DFT results

- P6<sub>3</sub>/mmc Ru(10-10) on top of Ibam Ba<sub>2</sub>ZnBi<sub>2</sub>(110): r²SCAN+rVV10 (remark: this method failed a lab check: work of separation) work of separation 1.66 J/m²
- Fm-3m Pt(100) on top of Fm-3m GdSb(100): r²SCAN+rVV10 work of separation 3.33 J/m², shortest distance across 2.64 Å, contact potential 1.71 eV
- Fm-3m SrTe(100) on top of R-3m RbLaO<sub>2</sub>(10-14): r²SCAN+rVV10 work of separation 0.474 J/m², shortest distance across 2.39 Å, interface dipole 1.28 eV
- Fm-3m RbF(100) on top of P4mm BaTiO<sub>3</sub>(100): r²SCAN+rVV10 work of separation 1.74 J/m², shortest distance across 2.06 Å, interface dipole -2.66 eV
- P6<sub>3</sub>mc AlN(10-10) on top of Cmcm InVO<sub>4</sub>(011): r²SCAN+rVV10 work of separation 1.85 J/m², shortest distance across 1.71 Å, interface dipole -1.83 eV
- Pt<sub>3</sub>Sn(111) in contact with δ-MoN-type MoN(10−11): r²SCAN+rVV10 work of separation 2.74 J/m², work of adhesion (at most twice the metal's surface energy) 2.74 J/m², spacing 2.10 Å
- F-43m CuBr(110) on top of Pnma LaRhO<sub>3</sub>(001): r²SCAN+rVV10 work of separation 1.51 J/m², shortest distance across 1.86 Å, interface dipole 0.861 eV
- P4mm BaTiO3(100) on Pm-3m BaZrO3(110): r²SCAN+rVV10 work of separation 1.96 J/m², shortest distance across 1.84 Å, interface dipole 0.213 eV